formula & case & functional & remark & ΔE$_{ZPE}$ of the transition state with respect to the isolated reactants [eV] \\
\hline
amorphous SiO2 with 4.1 OH per nm², carrying the product of O-H* + Ru(acac)2(CO)2 → O-Ru(acac)(CO)2* + Hacac & reaction Ru(acac)(CO)2* + H2 → RuH(CO)2* + Hacac, A = 1.45 nm² per cell & r2SCAN+rVV10 & one patch of a glass that a learned potential made; the precursor's own reaction is doubtful; the slab has a lower form & 0.11 \\